Simulation summary

the strontium gallium nitride Sr6GaN5 [P63/mcm] was studied in hybrid DFT (HSE06), where its net magnetic moment equals 0.0 μB/atom.